BaNb$_{2}$O$_{6}$ (Pmma) by DFT-HSE06 => complexity factor of the electrons in HSE06 4.8, electron mass in HSE06, in the lightest direction 0.30 mₑ, electron mass in HSE06, in the heaviest direction 16.15 mₑ, least vertical distance from the electrons' band to the next, near its edge, in HSE06 0.00 eV, assured complexity factor of the electrons in HSE06 4.8, assured density-of-states mass of the electrons in HSE06 1.85 mₑ
ScInO$_{3}$ (R-3) by DFT-HSE06 => complexity factor of the electrons in HSE06 1, electron mass in HSE06, in the lightest direction 0.40 mₑ, electron mass in HSE06, in the heaviest direction 0.49 mₑ, least vertical distance from the electrons' band to the next, near its edge, in HSE06 2.05 eV, assured complexity factor of the electrons in HSE06 1, assured density-of-states mass of the electrons in HSE06 0.45 mₑ
MgGaAlON2 (Cmc21) by DFT-HSE06 => complexity factor of the electrons in HSE06 1, electron mass in HSE06, in the lightest direction 0.27 mₑ, electron mass in HSE06, in the heaviest direction 0.28 mₑ, least vertical distance from the electrons' band to the next, near its edge, in HSE06 2.48 eV, assured complexity factor of the electrons in HSE06 1, assured density-of-states mass of the electrons in HSE06 0.27 mₑ
monoclinic GaAlO$_{3}$ by DFT-HSE06 => complexity factor of the electrons in HSE06 1, electron mass in HSE06, in the lightest direction 0.33 mₑ, electron mass in HSE06, in the heaviest direction 0.37 mₑ, least vertical distance from the electrons' band to the next, near its edge, in HSE06 2.37 eV, assured complexity factor of the electrons in HSE06 1, assured density-of-states mass of the electrons in HSE06 0.35 mₑ
cristobalite-type BAsO$_{4}$ (I-4) by DFT-HSE06 => complexity factor of the electrons in HSE06 1, electron mass in HSE06, in the lightest direction 0.60 mₑ, electron mass in HSE06, in the heaviest direction 0.68 mₑ, least vertical distance from the electrons' band to the next, near its edge, in HSE06 2.88 eV, assured complexity factor of the electrons in HSE06 1, assured density-of-states mass of the electrons in HSE06 0.63 mₑ
BeSi$_{4}$O$_{9}$ (P4$_{2}$) by DFT-HSE06 => complexity factor of the electrons in HSE06 1, electron mass in HSE06, in the lightest direction 0.52 mₑ, electron mass in HSE06, in the heaviest direction 0.56 mₑ, least vertical distance from the electrons' band to the next, near its edge, in HSE06 1.88 eV, assured complexity factor of the electrons in HSE06 1, assured density-of-states mass of the electrons in HSE06 0.52 mₑ
Mg$_{3}$Be$_{8}$Al$_{6}$Ge$_{2}$N$_{16}$ (P-3m1) by DFT-HSE06 => complexity factor of the electrons in HSE06 1, electron mass in HSE06, in the lightest direction 0.35 mₑ, electron mass in HSE06, in the heaviest direction 0.54 mₑ, least vertical distance from the electrons' band to the next, near its edge, in HSE06 0.25 eV, assured complexity factor of the electrons in HSE06 1, assured density-of-states mass of the electrons in HSE06 0.38 mₑ
SrSiO2(OH)2 (Cc) by DFT-HSE06 => complexity factor of the electrons in HSE06 1, electron mass in HSE06, in the lightest direction 0.43 mₑ, electron mass in HSE06, in the heaviest direction 0.47 mₑ, least vertical distance from the electrons' band to the next, near its edge, in HSE06 1.43 eV, assured complexity factor of the electrons in HSE06 1, assured density-of-states mass of the electrons in HSE06 0.44 mₑ
ScGaO3 (C2/m) by DFT-HSE06 => complexity factor of the electrons in HSE06 1, electron mass in HSE06, in the lightest direction 0.39 mₑ, electron mass in HSE06, in the heaviest direction 0.55 mₑ, least vertical distance from the electrons' band to the next, near its edge, in HSE06 0.69 eV, assured complexity factor of the electrons in HSE06 1, assured density-of-states mass of the electrons in HSE06 0.45 mₑ
Sr2(AsO4)Cl (P21/c) by DFT-HSE06 => complexity factor of the electrons in HSE06 1, electron mass in HSE06, in the lightest direction 0.45 mₑ, electron mass in HSE06, in the heaviest direction 0.50 mₑ, least vertical distance from the electrons' band to the next, near its edge, in HSE06 1.33 eV, assured complexity factor of the electrons in HSE06 1, assured density-of-states mass of the electrons in HSE06 0.46 mₑ
Al$_{2}$Ge$_{2}$O$_{7}$ (Fdd2) by DFT-HSE06 => complexity factor of the electrons in HSE06 1, electron mass in HSE06, in the lightest direction 0.37 mₑ, electron mass in HSE06, in the heaviest direction 0.42 mₑ, least vertical distance from the electrons' band to the next, near its edge, in HSE06 1.88 eV, assured complexity factor of the electrons in HSE06 1, assured density-of-states mass of the electrons in HSE06 0.39 mₑ
Mg4CdO5 (C2/m) by DFT-HSE06 => complexity factor of the electrons in HSE06 1, electron mass in HSE06, in the lightest direction 0.34 mₑ, electron mass in HSE06, in the heaviest direction 0.36 mₑ, assured complexity factor of the electrons in HSE06 1, assured density-of-states mass of the electrons in HSE06 0.34 mₑ, least vertical distance from the electrons' band to the next, near its edge, in HSE06, up to 5 eV 4.12 eV
Sn$_{6}$SiO$_{8}$ (P6$_{3}$mc) by DFT-HSE06 => complexity factor of the electrons in HSE06 3, electron mass in HSE06, in the lightest direction 0.45 mₑ, electron mass in HSE06, in the heaviest direction 0.55 mₑ, least vertical distance from the electrons' band to the next, near its edge, in HSE06 0.55 eV, assured complexity factor of the electrons in HSE06 1.6, assured density-of-states mass of the electrons in HSE06 0.63 mₑ
ZnGeO$_{3}$ (P3$_{1}$12) by DFT-HSE06 => complexity factor of the electrons in HSE06 1, electron mass in HSE06, in the lightest direction 0.28 mₑ, electron mass in HSE06, in the heaviest direction 0.29 mₑ, least vertical distance from the electrons' band to the next, near its edge, in HSE06 1.12 eV, assured complexity factor of the electrons in HSE06 1, assured density-of-states mass of the electrons in HSE06 0.28 mₑ